Within HSE06 hybrid DFT, a complex of substitutional fluorine on the oxygen site and substitutional germanium on the zirconium site (F_O–Ge_Zr) in monoclinic ZrO2 (charge 0, spin 1/2, on the O site with 3 Zr at a mean 2.09 Å, about C1 symmetry, nucleus: O with 1 Ge at 1.92 Å and 2 Zr at 2.09 to 2.11 Å, 1.92 Å from the atom with the most spin) (remark: this charge is never the stable one) is found to have an isotropic ¹⁷O hyperfine coupling a of -37.1 MHz, an axial ¹⁷O hyperfine coupling b (A∥ = a + 2b) of -13.1 MHz, a quadrupole coupling eQVzz/h of ¹⁷O of -3.08 MHz, a field-gradient asymmetry η of 0.53, a net spin on the atom (in its Voronoi cell) of 0.080 electrons and a net s spin on the atom (in its PAW sphere) of 0.005 electrons.
Within r²SCAN on HSE06 geometries, Si on Hf's site next to W on Hf's site in monoclinic HfO2 (P21/c) (charge +1, spin 1/2, about C1 symmetry, nucleus: O with 1 W at 2.00 Å and 2 Hf at 2.07 to 2.15 Å, 2.0 Å from the atom with the most spin) (remark: in a test radical the isotropic part was over 25% off the all-electron value) is found to have an isotropic ¹⁷O hyperfine coupling a of -2.79 MHz and an axial ¹⁷O hyperfine coupling b (A∥ = a + 2b) of -5.18 MHz.
An interstitial iridium atom (Ir_i) in alpha-Al2O3 (charge 0, spin 1/2, about C1 symmetry, nucleus: O with 4 Al at 1.90 to 2.00 Å and 1 Ir at 2.48 Å, 2.48 Å from the atom with the most spin) was studied in PBEsol on HSE06 geometries (remark: this charge is never the stable one), where its isotropic ¹⁷O hyperfine coupling a equals -50.0 MHz, its axial ¹⁷O hyperfine coupling b (A∥ = a + 2b) equals -8.86 MHz and its net spin on the atom (in its Voronoi cell) equals 0.064 electrons.
A complex of substitutional gallium on the hafnium site and substitutional nitrogen on the oxygen site (Ga_Hf–N_O) in ordered Hf0.5Zr0.5O2 (Pc) (polar orthorhombic phase, Hf and Zr in alternate (001) planes, charge -1, spin 1/2, on the O site with 2 Hf and 1 Zr at a mean 2.11 Å, about C1 symmetry, nucleus: O with 2 Hf at 2.03 to 2.16 Å and 1 Zr at 2.16 Å, 2.68 Å from the atom with the most spin) was studied in r²SCAN on HSE06 geometries (remark: this charge is never the stable one; in a test radical the isotropic part was over 25% off the all-electron value), where its isotropic ¹⁷O hyperfine coupling a equals -18.1 MHz and its axial ¹⁷O hyperfine coupling b (A∥ = a + 2b) equals -8.43 MHz.